Calculated properties

optB88-vdW//rev-vdW-DF2 gives Mo(C6H6) adsorbed on Mo(110) precovered with 10.7 O per nm² (1.12 nm² cell) (remark: the same calculation in rev-vdW-DF2 missed its lab check on clean surfaces; the layer has a lower arrangement that the search missed) a formation energy (against Mo(s), CH4(g) and H2(g)) of 5.49 eV. r2SCAN-D4//ωB97X-D3(BJ) gives the gas-phase abstraction MoH2Cp2 + O → MoHCp2 + OH (remark: the same calculation in ωB97M-V missed its lab check on activation energies; the saddle lies below the separated products) an activation enthalpy at 298 K (from separated reactants, triplet path) of -167.2 kJ/mol. DFT (r2SCAN) gives a Ga atom (bonded to 4 O; 3.61 Å from the defect) at interstitial H (charge +1; as a hydroxyl; nearest metals Ga at 2.4 Å, Ga at 2.5 Å, Ga at 2.5 Å, Ga at 2.7 Å and Ga at 2.8 Å) in amorphous Ga2O3 (a-Ga2O3) (remark: not checked against measurements; a learned potential made the glass; without the cell's charged background, about 0.2 eV higher per unit of positive charge; with the core hole its sign may differ) an initial-state Ga 1s binding-energy shift (relative to its element's mean in the defect-free film) of 0.32 eV and an initial-state Ga 1s binding-energy shift (relative to the same atom without the defect) of 0.13 eV. PBEsol ΔSCF on r2SCAN+rVV10 geometries gives a C atom (bonded to H, C and N; one of 2 alike) of gaseous 1,3-dimethylimidazol-2-ylidene (IMe) (isolated molecule) a core-level C 1s binding energy (from the vacuum level, calibrated to one measured line) of 290.97 eV and a core-level C 1s binding-energy shift (relative to C bonded to 4 H in gaseous CH4) of 0.13 eV. r2SCAN ΔSCF on HSE06 geometries gives a Si atom (bonded to 4 Si at 2.34 to 2.42 Å; 1.7 Å into the Si from the Si/SiO2 interface at the channel's lower face) in a stack of Al2O3/SiO2 on Si(001) (remark: atoms' shifts narrowly missed their lab check; one small model of the interface; the frozen core made Si's shifts 12% too large in test molecules) a core-level Si 2p binding-energy shift (relative to the mean line inside the Si) of -0.14 eV. LAK on r2SCAN geometries predicts that an O atom (bonded to 2 In and 2 Zn; 2.76 Å from the defect) at an O vacancy (charge +2; the missing O was bonded to 1 In, 1 Ga and 1 Zn; nearest metals In at 2.3 Å, Zn at 2.5 Å, Ga at 2.7 Å, In at 3.4 Å and In at 3.5 Å) in non-crystalline In–Ga–Zn oxide with [In]:[Ga]:[Zn] = 1:1:4 (remark: such values missed their lab check; a learned potential made the glass) has a quadrupole coupling C_Q of ¹⁷O of 2.63 MHz. DFT-PBEsol gives Cl at the asymmetric 35.4° grain boundary (1 -4 1)/(-11 -4 5) (Σ27) in L12 Al3Sc (putative ground state, 1.88 solutes/nm²) (remark: not checked against measurements; the solute changed the boundary's structure; a lower structure may exist) a segregation energy from its most stable site in bulk Al3Sc (negative if bound) (mean per solute atom) of -4.28 eV. hybrid DFT (HSE06) predicts that the Si self-interstitial (Si_i) in Si (minimum-energy configuration at every charge state) has a transition level above valence band (0/-1) of 1.07 eV, a pressure coefficient of the transition level's height above the valence band (0/-1) of -10 meV/GPa and a pressure coefficient of the transition level's depth below the conduction band (0/-1) of -8 meV/GPa. ωB97M-V/SMD//B3LYP-D4 predicts that the breaking of the Ge-O bond in a cluster model of GeO2, GeCl3-OGeH3, on reaction with OH⁻ in the aqueous phase (with 3 extra explicit water molecules and 1 M etchant, via an associative route) (remark: this method missed its lab check) has a Gibbs energy barrier at 25 °C (largest rise from the reactants or any minimum reached first) of 48.7 kJ/mol and a log10 of the Eyring rate per bond in s⁻¹ (25 °C, 1 mol/L of etchant) of 4.3. ωB97M-V/SMD//B3LYP-D4 predicts that the aqueous cleavage of the P-O bond of PO(OH)2-OPO(OH)2 (a cluster model of phosphosilicate glass) by HF2⁻ (3 further explicit waters, etchant at 1 mol/L, associative path) (remark: this method missed its lab check) has a Gibbs energy of the reactant complex relative to the separated reactants (25 °C) of -47.9 kJ/mol, a Gibbs energy of the first transition state relative to the separated reactants (P-F forms and H transfer, 25 °C) of 36.1 kJ/mol, a Gibbs energy of the first intermediate relative to the separated reactants (adduct, 25 °C) of 16.8 kJ/mol, a Gibbs energy of the second intermediate relative to the separated reactants (adduct, 25 °C) of -8.9 kJ/mol, a Gibbs energy of the third transition state relative to the separated reactants (P-O breaks and 3 H transfers, 25 °C) of 6.6 kJ/mol and a Gibbs energy of the product complex relative to the separated reactants (25 °C) of -76.6 kJ/mol. DFT (r2SCAN) gives an O atom (neighbours Ga at 1.83 Å (which has 4 O), Zn at 2.06 Å (4 O), In at 2.14 Å (5 O), Zn at 2.16 Å (5 O); 2.58 Å from the defect) at an O vacancy (charge +2; the missing O was bonded to 2 In and 1 Ga; nearest metals In at 2.2 Å, Ga at 2.3 Å, In at 2.6 Å, In at 3.0 Å and Ga at 3.4 Å) in non-crystalline In–Ga–Zn oxide with [In]:[Ga]:[Zn] = 3:2:1 (remark: such values missed their lab check; a learned potential made the glass) a quadrupole coupling C_Q of ¹⁷O of 2.58 MHz and a field-gradient asymmetry η of 0.62. r2SCAN + harmonic transition-state theory predicts that N hopping between interstitial positions in Ir (Fm-3m, cubic) (remark: this method missed its lab check on diffusivities) has a log10 of the diffusivity in m²/s (100 °C) of -36.6, a log10 of the diffusivity in m²/s (400 °C) of -23.1, a log10 of the diffusivity in m²/s (800 °C) of -16.7, an activation energy of diffusion (Arrhenius slope at 400 °C) of 2.26 eV and a log10 of the diffusion prefactor D0 in m²/s (400 °C) of -6.1.